Formula	Symmetry	Functional	Computed maximum bandgap in the neighbourhood of the Fermi energy [eV]	Computed occupied-unoccupied gap [eV]	experiment
cubic BaSnO3	Pm-3m	GGA-PBEsol	0.822	0.822	band gap = 3.0 eV
Ga₄TeSeS₂	P3m1	HSE06	1.217	1.217	-